Calculations on a (131)-oriented surface of Sc₃Bi₂Te in C2/m with DFT (r2SCAN) (remark: on (131), O next to Sc, H to Bi and Sc) yield a H₂O dissociation barrier relative to the adsorbed molecule at the r2SCAN level of 1.02 eV, an E_a(H₂O(g) dissociative adsorption, r2SCAN) of 0.16 eV and an energy of the H₂O dissociation transition state with the r2SCAN functional of 0.163 eV.